{"compound": "InNi4Pd", "space_group": "F-43m", "system": "In-site Al, 1 in 4", "method": "hybrid DFT (HSE06)", "remark": "doubtful: it includes the strain energy of another functional's geometry", "substitution energy [eV]": -0.5}
{"compound": "ScOBr", "system": "Sc-site Zr in a sheet, 1 in 8", "method": "MACE-MPA-0+D3(BJ) (machine-learned potential)", "substitution energy [eV]": 0.6}
{"compound": "HgMgTe2", "space_group": "Pmn21", "system": "Hg-site In, 1 in 8", "method": "DFT-PBEsol", "substitution energy [eV]": 0.3}
{"compound": "In3Mg5Sr2", "space_group": "C222", "system": "Sr-site Eu, 1 in 6", "method": "DFT (r2SCAN)", "substitution energy [eV]": 0.0}
{"compound": "C15 Co2Ti", "system": "Ti-site Cd, 1 in 8", "method": "LDA+SOC", "remark": "doubtful: it includes the strain energy of another functional's geometry", "substitution energy [eV]": 1.5}
{"compound": "SiN2", "space_group": "Pa-3", "system": "Ge substituting for Si, 1 in 8", "method": "mBEEF", "substitution energy [eV]": 2.7}
{"compound": "AuAgCs2Cl2Br4", "space_group": "I4/mmm", "system": "Cl-site Se, 1 in 8", "method": "hybrid DFT (HSE06)", "remark": "doubtful: it includes the strain energy of another functional's geometry", "substitution energy [eV]": 2.6}
{"compound": "A15 V3Ge", "space_group": "Pm-3n", "system": "Ge-site As, 1 in 8", "method": "MACE-MPA-0 (machine-learned potential)", "substitution energy [eV]": -0.2}
{"compound": "SrNiO3", "space_group": "Pm-3m", "system": "Zn substituting for Ni, 1 in 8", "method": "MS-PBEl", "remark": "doubtful: it includes the strain energy of another functional's geometry", "substitution energy [eV]": 0.1}
{"compound": "Sc4Te4Se", "space_group": "C2/m", "system": "Te-site I (5-fold site), 1 in 12", "method": "DFT (r2SCAN)", "substitution energy [eV]": 0.6}
{"compound": "AlIn3Cd2O8", "space_group": "R-3m", "system": "In-site Pb, 1 in 6", "method": "DFT (LDA)", "remark": "doubtful: it includes the strain energy of another functional's geometry", "substitution energy [eV]": 2.2}
{"compound": "NiPtSr2O6", "space_group": "R-3", "system": "Ni-site Pd, 1 in 4", "method": "DFT-PBEsol", "substitution energy [eV]": 0.7}
{"compound": "B3N2P", "space_group": "C222", "system": "N-site O (site 3 of 3), 1 in 8", "method": "hybrid DFT (HSE06)", "remark": "doubtful: it includes the strain energy of another functional's geometry", "substitution energy [eV]": -0.3}
{"compound": "rhombohedral Al8Mn5", "system": "Al-site Mo (next to 8 Al and 3 Mn), 1 in 16", "method": "hybrid DFT (HSE06)", "substitution energy [eV]": -0.7}
{"compound": "Ni3Ta", "space_group": "P63/mmc", "system": "Ta-site Nb, 1 in 6", "method": "DFT-PBEsol", "substitution energy [eV]": 0.2}
{"compound": "Pd2PtSrAs", "space_group": "C2/m", "system": "Sr-site Ba, 1 in 6", "method": "DFT (r2SCAN)", "substitution energy [eV]": 0.2}
{"compound": "ZrScF6", "space_group": "Fm-3m", "system": "Zr-site Nb, 1 in 4", "method": "DFT-PBEsol", "substitution energy [eV]": 3.2}
{"compound": "Ba2BiNbO6", "space_group": "C2/c", "system": "Ge substituting for Bi, 1 in 4", "method": "hybrid DFT (HSE06)", "remark": "doubtful: it includes the strain energy of another functional's geometry", "substitution energy [eV]": -0.3}
{"compound": "SnHfZn4O8", "space_group": "P2/m", "system": "O-site S (next to 2 Sn and 2 Zn), 1 in 16", "method": "DFT-PBEsol", "substitution energy [eV]": 2.7}
{"compound": "NbSe2", "space_group": "P63/mmc", "system": "Nb-site Ru (site 2 of 2), 1 in 16", "method": "PET-OMAD-S (machine-learned potential)", "remark": "doubtful: it includes the strain energy of another functional's geometry", "substitution energy [eV]": 1.1}
{"compound": "chalcopyrite InAgSe2", "system": "In-site Co, 1 in 8", "method": "BLYP", "remark": "doubtful: it includes the strain energy of another functional's geometry", "substitution energy [eV]": 1.9}
{"compound": "AgPdSrSi2", "space_group": "I-4m2", "system": "Sr-site Ba, 1 in 5", "method": "DFT-PBEsol", "substitution energy [eV]": 0.4}
{"compound": "TiNiP", "space_group": "Pnma", "system": "Pt substituting for Ni, 1 in 8", "method": "SOGGA11", "remark": "doubtful: it includes the strain energy of another functional's geometry", "substitution energy [eV]": 0.0}
{"compound": "Ir3Ca5O12", "space_group": "P-62m", "system": "Ir-site Bi, 1 in 6", "method": "DFT-PBEsol", "substitution energy [eV]": -0.5}